Task: estimate the HISS result for La_Hf in baddeleyite-type HfO₂ (N↑ − N↓ equivalent to 1 μB at q = 0 and 0 μB at q = -1) (remark: the host also self-traps holes; such barriers missed their lab check, and real ones can be far lower).
Answer: classical hole-capture energy barrier from the crossing of the configuration-coordinate curves, initial charge -1 0.00 eV and hole capture barrier from Marcus theory (initial charge state -1) 0.02 eV

Task: estimate the hybrid DFT (HSE06) result for Ptᵢ in 4H-SiC (N↑ − N↓ equivalent to 0 μB at q = 0 and 1 μB at q = -1) (remark: such barriers missed their lab check, and real ones can be far lower).
Answer: classical electron trapping barrier from configuration-coordinate potential energy curves, defect charge 0 before capture 0.06 eV

Task: estimate the DFT (r2SCAN) result for Feᵢ in beta-Si₃N₄ (total spin moment of 2 μB in the 0 charge state and 3 μB in the -1 charge state, with a metastable structure in the -1 charge state) (remark: the carrier changes its orbital on the way; from an extrapolated curve; such barriers missed their lab check, and real ones can be far lower).
Answer: classical electron trapping barrier from configuration-coordinate potential energy curves, defect charge 0 before capture 0.20 eV, Marcus barrier height for electron trapping at the defect with charge 0 0.24 eV and hole capture barrier from Marcus theory (initial charge state -1) 1.58 eV

Q: What does DD-r2SCAN give for Cu_Si in diamond cubic Si (N↑ − N↓ equivalent to 1 μB at q = 0 and 0 μB at q = -1) (remark: the spin is unsure; a lower electronic state was found; the carrier changes its orbital on the way; from an extrapolated curve; such barriers missed their lab check, and real ones can be far lower)?
A: The classical hole-capture energy barrier from the crossing of the configuration-coordinate curves, initial charge -1 is 0.46 eV.

Q: What does DD-r2SCAN give for Gaᵢ in wurtzite GaN (P6₃mc) (N↑ − N↓ equivalent to 0 μB at q = +3 and 1 μB at q = +2) (remark: from an extrapolated curve; such barriers missed their lab check, and real ones can be far lower)?
A: The classical electron trapping barrier from configuration-coordinate potential energy curves, defect charge +3 before capture is 0.11 eV, the Marcus barrier height for electron trapping at the defect with charge +3 is 0.13 eV and the hole capture barrier from Marcus theory (initial charge state +2) is 0.48 eV.